{"compound": "NaLiHfF₆", "space_group": "P312", "method": "G0W0+BSE", "E_B of the lowest-lying direct exciton [eV]": 3.590, "energy of the lowest optically active exciton [eV]": 8.961, "index of refraction n at a wavelength of 589 nm accounting for electron-hole attraction": 1.478}
{"compound": "ferroelectric orthorhombic hafnium(IV) oxide", "system": "+0.5% axial strain in the [100] direction", "method": "HSE06+BSE", "E_B of the lowest-lying direct exciton [eV]": 0.561, "index of refraction n at a wavelength of 589 nm accounting for electron-hole attraction": 2.246, "experimental value": "unstrained HfO2 (phase not stated): refractive index = 1.95 (infrared)"}
{"compound": "hafnon (hafnium(IV) silicate)", "method": "HSE06+BSE", "E_B of the lowest-lying direct exciton [eV]": 1.012, "energy of the lowest optically active exciton [eV]": 6.549, "index of refraction n at a wavelength of 589 nm accounting for electron-hole attraction": 1.987}
{"compound": "strontium dioxide", "space_group": "Immm", "system": "P = 5 GPa", "method": "HSE06+BSE", "E_B of the lowest-lying direct exciton [eV]": 1.922}
{"compound": "H₄NF", "space_group": "P6₃mc", "system": "P = 3 GPa", "method": "HSE06+BSE", "E_B of the lowest-lying direct exciton [eV]": 2.000, "energy of the lowest optically active exciton [eV]": 6.568, "index of refraction n at a wavelength of 589 nm accounting for electron-hole attraction": 1.406, "experimental value": "H4NF (solid, P63mc) at ambient pressure: refractive index = 1.315 (at 589 nm)"}
{"compound": "Rb₂AuH₅", "space_group": "I4mm", "method": "G0W0+BSE", "E_B of the lowest-lying direct exciton [eV]": 1.419, "energy of the lowest optically active exciton [eV]": 3.052}
{"compound": "rubidium tellurite", "space_group": "P321", "system": "lattice fixed to that of Cs₂TeO₃", "method": "HSE06+BSE", "E_B of the lowest-lying direct exciton [eV]": 1.972, "energy of the lowest optically active exciton [eV]": 3.190, "index of refraction n at a wavelength of 589 nm accounting for electron-hole attraction": 1.788}
{"compound": "KICl2", "space_group": "P63/mmc", "method": "HSE06+BSE", "E_B of the lowest-lying direct exciton [eV]": 2.569}
{"compound": "BaO4Br2", "space_group": "Ccce", "method": "HSE06+BSE", "E_B of the lowest-lying direct exciton [eV]": 2.041}
{"compound": "CdI2-type silicon(IV) sulfide", "space_group": "P-3m1", "system": "P = 3 GPa", "method": "HSE06+BSE", "E_B of the lowest-lying direct exciton [eV]": 0.239, "index of refraction n at a wavelength of 589 nm accounting for electron-hole attraction": 2.895}
{"compound": "HgSnF₆", "space_group": "R-3", "method": "HSE06+BSE", "E_B of the lowest-lying direct exciton [eV]": 1.568, "index of refraction n at a wavelength of 589 nm accounting for electron-hole attraction": 1.631}
{"compound": "SrGeP2O8", "space_group": "C2/m", "system": "-1% uniaxial strain along [010]", "method": "HSE06+BSE", "E_B of the lowest-lying direct exciton [eV]": 1.212, "index of refraction n at a wavelength of 589 nm accounting for electron-hole attraction": 1.743}
{"compound": "GeTiO₄", "space_group": "Cc", "system": "+2% biaxial (100) strain at constant perpendicular cell length", "method": "G0W0+BSE", "E_B of the lowest-lying direct exciton [eV]": 2.144, "energy of the lowest optically active exciton [eV]": 5.321, "index of refraction n at a wavelength of 589 nm accounting for electron-hole attraction": 1.694}
{"compound": "thortveitite (Sc2Si2O7)", "space_group": "C2/m", "method": "HSE06+BSE", "E_B of the lowest-lying direct exciton [eV]": 1.167, "energy of the lowest optically active exciton [eV]": 5.793, "index of refraction n at a wavelength of 589 nm accounting for electron-hole attraction": 1.906, "experimental value": "refractive index = 1.785 (at 589 nm, middle principal value)"}
{"compound": "Ca2HgF6", "space_group": "Immm", "system": "+1.2% biaxial strain in the (001) plane", "method": "HSE06+BSE", "E_B of the lowest-lying direct exciton [eV]": 1.699, "index of refraction n at a wavelength of 589 nm accounting for electron-hole attraction": 1.657}
{"compound": "CsNa₂BiBr₆", "space_group": "R3", "method": "HSE06+BSE", "E_B of the lowest-lying direct exciton [eV]": 1.373, "energy of the lowest optically active exciton [eV]": 3.183, "index of refraction n at a wavelength of 589 nm accounting for electron-hole attraction": 2.111}